We ran LDA on a sheet of In3SeF7 (space group P3m1) (1 layer) and found that its cleavage energy is 0.10 J/m2.

When a neutral Fe-on-Mn antisite in MnFe3N4 (space group I-42m) (32-atom cell) is calculated with r2SCAN, the density of states within about 0.4 eV of the Fermi level is 0.692 states/eV per atom.

We ran PBEsol on monoclinic aluminum niobate (space group C2/c) and found that its formation energy is -2.90 eV/atom.

We ran MS-B86bl on triclinic Ba2Mg2Sb3 (space group P-1) and found that its theoretical widest gap near the Fermi level is 0.427 eV and its theoretical gap between filled and empty levels is 0.427 eV.

We ran vdW-DF3-opt1 on tetragonal BaBiS2F (space group P4/nmm) (remark: doubtful: it includes the strain energy of another functional's geometry) and found that its formation energy is -1.92 eV/atom.

When tetragonal Zr2MoSi2 (space group P4/mbm) is calculated with r2SCAN, the elastic constant C33 is 259.5 GPa, the elastic constant C44 is 138.0 GPa, the Poisson's ratio (Hill average) is 0.237, the longitudinal speed of sound in a polycrystal is 6.993 km/s, the transverse speed of sound in a polycrystal is 4.104 km/s and the elastic Debye temperature is 525.6 K.

When orthorhombic NaLi2Nb3Rh3In3 (space group Imm2) is calculated with HSE06 (remark: doubtful), the hole mass (harmonic mean over directions) is 0.347 m_e.

When Mg_{Al} in D019 trititanium aluminide (1 in 6) is calculated with LDA, the substitution energy is 1.85 eV.

When Ca2Pd2Sn3Ge (space group Cm) is calculated with SOGGA (remark: doubtful: it includes the strain energy of another functional's geometry), the energy of mixing from CaPdSn2 and CaPdGe2 in the Cmcm structure is 11.68 meV/atom.

When NiAs-type PtSn (space group P63/mmc) is calculated with r2SCAN, the lattice constant a is 4.139 Å and the lattice constant c is 5.483 Å. In the lab, it shows a = 4.1, c = 5.43 Å (NiAs type).

When AuIn2Sn2Sb (space group R-3m) is calculated with PET-OMAD-S (machine-learned potential), the formation energy is -0.04 eV/atom.

When I_{Te} (next to 3 Cu and 1 Sn) in monoclinic Cu2SnTe3 (space group Cm) (1 in 15) is calculated with PBEsol, the density of states within about 0.4 eV of the Fermi level is 0.292 states/eV per atom.